DFT results

Within transition-state theory on rev-vdW-DF2//r²SCAN+rVV10, MoO2Cl2 adsorbed on a full inhibitor layer of isopropanol (bound by iPrOH → C3H7O* + ½ H2; 3.9 per nm²) on bare Mo(110) (1.54 nm² cell, gas at 10 Pa) (remark: not checked against measurements; with estimated vibrations) is found to have a log10(θ) at adsorption-desorption equilibrium for the intact molecule, 400 °C, reactions ignored of -8.7. Within r²SCAN+rVV10//rev-vdW-DF2, the reaction C2H2* → 2 CH* on Ir(111) precovered with 16.5 Si per nm² (1.03 nm² cell) (remark: the same calculation in rev-vdW-DF2 missed its lab check on clean surfaces' barriers; the surface itself rearranges; the layer rearranges into a lower form than its reference; the layer has a lower arrangement that the search missed; the layer is metastable) is found to have a reverse Ea relative to isolated adsorbed products of 3.30 eV.